Computed values

1. La4Rh [I41/amd, no. 141], neutral rhodium vacancy, rhodium-rich, 30 atoms/cell: MACE-MPA-0 (machine-learned potential) ΔE_f 2.2 eV
2. Y2Pd4ZnSi3 [P-4m2, no. 115], cadmium on the zinc site, 1 out of 4: r2SCAN meta-GGA unit-cell edge length a 4.163 Å, cell parameter along the c axis 10.09 Å, mean dopant–neighbour distance over the 4 closest atoms 2.604 Å, per-atom volume change ΔV/V_0 1.009 %
3. Co4Ni5Cu [Cm, no. 8]: PET-OMat-S (machine-learned potential) VRH shear modulus G 84.31 GPa, E_Hill 220.5 GPa, Hill-averaged Poisson ratio 0.307, v_L (polycrystal) 5.798 km s⁻¹, transverse acoustic velocity v_T in polycrystalline form 3.057 km s⁻¹, Debye temperature from elastic constants 458.8 K
4. D024 TiPt3 [P63/mmc, no. 194]: SCAN+rVV10 (remark: doubtful: the average over energy may be far from the value at the Fermi level itself, and can even change the other way) density of states N(E) averaged over approximately E_F ± 0.4 eV 0.510 states/eV per atom
5. zirconium triselenide [P21/m, no. 11]: revM11 theoretical width of the largest electronic gap close to E_F 6.069 eV, theoretical electronic gap between occupied and empty levels 6.069 eV; vs experiment: optical gap = 1.25 eV (ZrSe3 type)
6. (100)-oriented Ni3Fe surface [P4/nmm, no. 129], 6.1 Å slab: r2SCAN meta-GGA net spin moment 1.3 Bohr magnetons per atom
7. (111)-oriented Hf6Al2N surface [Fm-3m, no. 225], 15.0 Å slab: GGA-PBEsol workfunction 4.3 eV
8. Ca3TlN [Pm-3m, no. 221], neutral calcium on the thallium site, supercell of 40 atoms: r2SCAN meta-GGA (remark: doubtful) density of states N(E) averaged over approximately E_F ± 0.4 eV 0.572 states/eV per atom
9. (11-20)-oriented RbCdInCl6 surface [P312, no. 149], 10.0 Å slab: HISS theoretical band gap 5.3 eV
10. Sc2Bi2Sb2Te9 [Cm, no. 8], free-standing 2D crystal, 1-layer: rVV10 m_e* 1.24 m_0
11. TiVO4 [P21/m]: HISS theoretical electronic gap between occupied and empty levels 4.016 eV, maximum site-projected spin moment 0.791 μ_B
12. Rb2TlBr3 [Immm, no. 71]: TM (remark: doubtful) m_e* 1.08 m_0